First-principles data

- bare Co(0001) slab, surface Co atom (bonded to 9 Co, and to 2 C and Co of the adsorbate; 0.3 Å above the adsorbate-free surface's top heavy atom) beside reacted CoCp2 (split into C10H8Co (on Co) and 2 × H (on Co)), θ = 1.19 nm⁻²: r2SCAN ΔSCF on r2SCAN+rVV10 geometries (remark: its lab check passed, but had no case like this; other products may be lower; about the mean of a spin-split line) Co 2p3/2 chemical shift referenced to the substrate's own Co 2p3/2 line -0.20 eV, initial-state term of ΔE_B(Co 2p3/2) relative to the substrate line -0.18 eV, final-state term of ΔE_B(Co 2p3/2) relative to the substrate peak -0.02 eV
- (111)-oriented CoSi2 with a bare surface ending in the atomic planes Si, Co, Si, surface Co atom (bonded to 7 Si, and to Si of the adsorbate; 0.6 Å below the adsorbate-free surface's top heavy atom) beside intact adsorbed Si(OEt)4, θ = 0.91 nm⁻²: r2SCAN ΔSCF on r2SCAN+rVV10 geometries (remark: its lab check passed, but had no case like this) Co 2p3/2 chemical shift referenced to the substrate's own Co 2p3/2 line 0.33 eV, initial-state term of ΔE_B(Co 2p3/2) relative to the substrate line 0.28 eV, final-state term of ΔE_B(Co 2p3/2) relative to the substrate peak 0.05 eV